CaLa2SnO6 in R-3 was studied in WC, where its electron effective mass equals 0.57 m_e.

Ag<sub>3</sub>Zn<sub>2</sub>F<sub>7</sub> in I4/mmm was studied in LMBJ, where its electron effective mass equals 0.59 m_e.